Computed values

Crystal & Space group & measured & Theory & Heat of formation [eV/atom] \\
\hline
γ-iron orthosilicate & Fd-3m & formation enthalpy = -1471 kJ/mol (γ, 298 K) & GGA-PBEsol & -1.70 \\